Calculated properties

[optB88-vdW//rev-vdW-DF2] the reaction CH* → C* + H* on Sc/Si-terminated ScSi(010) (axes c < a < b) (remark: not checked against measurements): reaction energy relative to isolated adsorbed species, without coadsorbate interactions = 0.50 eV
[optB88-vdW//rev-vdW-DF2] the reaction cyclo[C(O)CCHCHCHCH]* + O* → cyclo[C(O)CCCHCHCH]* + OH* on Ir(100) (remark: not checked against measurements): reaction energy relative to isolated adsorbed species, without coadsorbate interactions = -0.14 eV
[RPBE//rev-vdW-DF2] elementary step CH₃OH* → CH₃* + OH* over Rh(111) at a (Cp) precoverage of 1.9 per nm², simulation cell of 1.57 nm² in the surface plane (remark: not checked against measurements): reaction energy relative to isolated adsorbed species, without coadsorbate interactions = 0.16 eV
[rev-vdW-DF2] elementary step CH₃CH₂OH* ⟶ CH₃CHOH* + H* on a Ru(0001) surface precovered with 1,5-cyclooctadiene at 1.3 nm⁻², 1.59 nm² cell, cod: 1,5-cyclooctadiene (remark: not checked against measurements): reaction energy relative to isolated adsorbed species, without coadsorbate interactions = -0.15 eV
[optB88-vdW//rev-vdW-DF2] reaction (MeCp)* → cyclo[C(CH2)CHCHCHCH]* + H* on Al-terminated D023-ZrAl3(110) (remark: not checked against measurements): reaction energy relative to isolated adsorbed species, without coadsorbate interactions = 0.32 eV
[ωB97M-V//r2SCAN+rVV10] hydroxylated (111) surface of bixbyite-type In₂O₃, bearing 3.4 bridging OH groups per square nanometre, reaction O-H* + O-InMe2* → (O)2InMe* + CH4 (later ligand exchange; following O-H* + InMe3 → O-InMe2* + CH4; the grafted In is bonded to one O and one OH of the surface), 1.78 nm² slab cell (remark: not checked against measurements): ΔE_rxn (separated products, best site found) = 0.47 eV
[optB88-vdW//rev-vdW-DF2] CH₃NCH₂* dissociating to CH₃NCH* + H* on Al/Cu-terminated θ-CuAl₂(101) (remark: not checked against measurements): reaction energy relative to isolated adsorbed species, without coadsorbate interactions = 0.34 eV
[rev-vdW-DF2 on r2SCAN+rVV10 geometries] organosilicate glass (SiCOH) with one methyl group to three Si (modelled as Si30C10O55H30), reaction Si-O + H2S → Si-SH + H-O of one molecule with one Si-O bond, at one 1.6 Å bond picked as typical, with the attacked Si bonded to 4 O, and the leaving O to 2 Si at an angle of 145° to the bond (remark: the same calculation in r2SCAN+rVV10 missed its lab check on reaction energies; the glass is a bond-switching model): energy of reaction from the separated gas molecule and glass, negative when energetically favored = 1.27 eV